* wurtzite GaN with 41.7% Sc on the cation sublattice, (0001)-oriented film at +2% biaxial strain, single Ga₂₈Sc₂₀N₄₈ special quasirandom structure: GGA-PBEsol (remark: not checked against measurements) a lattice parameter 3.398 Å, c-axis length 5.031 Å
* the gas-phase dissociative ionization e⁻ + Zn(OtBu) → Zn + OtBu⁺ (rearranged) + 2 e⁻: r2SCAN-D4//ωB97X-D3(BJ) (remark: not checked against measurements) thermochemical threshold at 0 K 7.31 eV
* the reaction CH2C(CH)O* → CHC(CH)O* + H* on Ru(10-15): r2SCAN+rVV10//rev-vdW-DF2 (remark: not checked against measurements) ΔEr (each adsorbed species calculated separately) -0.01 eV
* host In-O bond close to the interface of an amorphous HfO₂ film on amorphous In₂O₃, 0.5 Å into the amorphous In2O3 from interface 1, total charge 0, reaction: among the atoms of In-O + H2, a step that breaks In-O, In-O, In-O, In-O, In-O, In-O and H-H and forms In-O, In-O, In-O, In-H, In-H, In-O, In-O, In-O and O-H: r²SCAN (remark: one path at one site in one model; a more direct path may be much lower; not checked against measurements) ETS relative to neutral site + H₂(g) 1.94 eV
* wurtzite CdS (space group P63mc), Sn on S's site: r2SCAN+rVV10 with HSE06 band edges (remark: a charge may not be stable; such peaks were too low in GaN) Eem (radiative h⁺ capture, initial charge 0) 0.94 eV
* gaseous Mg(NH2), name: amidomagnesium: ωB97M-V//ωB97X-D3(BJ) Mg(3s) character of the attached electron's orbital at the anion's equilibrium geometry 77 %, N(2s) character of the attached electron's orbital at the anion's equilibrium geometry 5 %, N(2p) character of the attached electron's orbital at the anion's equilibrium geometry 4 %, fraction of the excess-electron orbital not spanned by the occupied free-atom shells at the anion equilibrium geometry 14 %, rms radius of the anion orbital holding the extra electron after geometry relaxation 2.5 Å
* Ag grown pseudomorphically on Rh(100): r2SCAN+rVV10 biaxial misfit strain relative to the film's own fcc (100) plane (tensile positive) -7.1 %
* zinc-blende InP (space group F-43m), vacancy of P, net spin 0 μB at charge +1 and 1 μB at charge 0: HISS (remark: one charge is never the lowest (negative U); such values missed their lab check) vertical absorption energy for exciting an electron from the defect at charge 0 to the conduction band 0.65 eV, vertical emission energy for radiative capture of a hole by the defect in charge state 0 1.08 eV